{"formula": "silicon on the hafnium site near the interface of a-HfO2 on a-In3GaZn2O8", "case": "2.5 Å into the amorphous HfO2 from interface 1, at a site bonded to 8 O, Fermi level at the VBM of amorphous In3GaZn2O8, against Si and hcp Hf", "xc": "r2SCAN", "remark": "one site in one model; not checked against measurements", "formation energy (charge +2) [eV]": 3.34, "formation energy (charge +1) [eV]": 3.50}
{"formula": "O-vacancy defect close to the Al2O3-on-GaAs(001) interface (GaAs termination: Ga)", "case": "0.1 Å into the amorphous Al2O3 from interface 2, the lower cation-terminated (001) face of GaAs against Al2O3, at a site bonded to 1 Al + 2 Ga, Fermi level at the VBM of GaAs, against O2 molecules", "xc": "HISS", "remark": "one site in one model; a lower structure may be missing; not checked against measurements", "formation energy (charge +2) [eV]": 3.78}
{"formula": "hydrogen interstitial close to the amorphous Al2O3/amorphous Si3N4 interface", "case": "d = 4.0 Å from interface 2 into the a-Si3N4, q = +1: bonded to 1 N, q = -1: bonded to 1 N, Fermi level at the valence-band maximum of amorphous Si3N4, relative to H2 molecules", "xc": "HISS", "remark": "one site in one model; not checked against measurements", "formation energy (charge +1) [eV]": -3.75}
{"formula": "fluorine interstitial defect in amorphous In-Ga-Zn oxide of metal composition In:Ga:Zn = 1:1:4", "case": "site where it relaxes to a fluoride ion in the -1 charge state, d(F–Zn) = 2.12 Å, d(F–In) = 2.20, 2.45 Å, EF = EC, μ_F = ½E(F2)", "xc": "r2SCAN", "remark": "a learned potential made the glass; not checked against measurements; one site in one model", "formation energy (charge -1) [eV]": -3.42}
{"formula": "CH2C(O)CHC(CH2)O adsorbed on the Al/Ru-terminated RuAl(110) surface", "xc": "optB88-vdW//rev-vdW-DF2", "remark": "the same calculation in rev-vdW-DF2 missed its lab check", "formation energy (against CH4(g), H2O(g) and H2(g)) [eV]": 4.28}
{"formula": "HCO on the (110) surface of molybdenum precovered with 1.8 CH2CHCHCH2 species per nm²", "case": "A = 1.12 nm²", "xc": "optB88-vdW//rev-vdW-DF2", "remark": "the same calculation in rev-vdW-DF2 missed its lab check on clean surfaces; the layer has a lower arrangement that the search missed", "formation energy (against CH4(g), H2O(g) and H2(g)) [eV]": 0.10, "change in adsorption energy from the clean surface (positive if weaker) [eV]": -0.06}
{"formula": "interstitial Si near the interface of HfO2/SiO2 on Si(001)", "case": "2.6 Å into the amorphous SiO2 from interface 1, the upper (001) face of Si against SiO2, bonded to 2 O at charge +2, bonded to 1 O + 2 Si at charge -2, Fermi level at the VBM of Si, against Si", "xc": "HISS", "remark": "one site in one model; includes a wider rearrangement of the stack; the defect moves or rebonds away from this site; not converged with the cell's size; not checked against measurements", "formation energy (charge -2) [eV]": 5.27}
{"formula": "Ga vacancy near the SiO2/Al0.25Ga0.75N interface, polar faces", "case": "5.8 Å into the Al0.25Ga0.75N from interface 1, the metal face, (0001), of Al0.25Ga0.75N against SiO2, at a site bonded to 4 N, Fermi level at the VBM of Al0.25Ga0.75N, against α-Ga", "xc": "HSE06", "remark": "one site in one model; the defect moves or rebonds away from this site; not converged with the cell's size; a hybrid's energy for a metal is a doubtful reference; not checked against measurements", "formation energy (charge +2) [eV]": 5.54}
{"formula": "adsorbed CHCN on the Al/Cu-terminated (001) facet of the η2 phase of CuAl (lattice parameters a > c > b)", "xc": "optB88-vdW//rev-vdW-DF2", "remark": "the same calculation in rev-vdW-DF2 missed its lab check", "formation energy (against CH4(g), NH3(g) and H2(g)) [eV]": 2.36}
{"formula": "Al(C2H5)2Cp adsorbed on Al-terminated Ni2Al3(10-11)", "xc": "r2SCAN+rVV10//rev-vdW-DF2", "remark": "the same calculation in rev-vdW-DF2 missed its lab check; an adsorbate's ring lies on the surface, and has nearly left its metal; some starts fell apart, so it may be short-lived", "formation energy (against Al(C2H5)2Cp(g)) [eV]": -2.14, "formation energy (against Al(s), CH4(g) and H2(g)) [eV]": 7.53}
{"formula": "oxygen interstitial (O_i) in amorphous In-Zn oxide with In:Zn = 5:1", "case": "at a site where it rests at charge 0 as a peroxide ion, with O bonded to In at 2.31 Å, In at 2.36 Å, In at 2.42 Å, and O bonded to Zn at 2.06 Å, In at 2.20 Å, In at 2.39 Å, Fermi level at the conduction band minimum, against ½O2", "xc": "HISS", "remark": "a learned potential made the glass; not checked against measurements, and a related check on crystals missed; a single hole may be bound too weakly; one site in one model; a lower form of another sort isn't counted", "formation energy (charge -1) [eV]": 0.22}
{"formula": "OOH adsorbed on Ru(0001) precovered with 5.9 Cl per nm²", "case": "1.02 nm² cell", "xc": "rev-vdW-DF2", "remark": "this method missed its lab check on clean surfaces; an adsorbed state may be short-lived", "formation energy (against H2O(g) and H2(g)) [eV]": 3.15}